Computed values

Q: What does r2SCAN+rVV10 give for BaNp$_2$S$_4$ (space group Cmcm)?
A: The N(E$_F$) is 0.071 per eV per atom.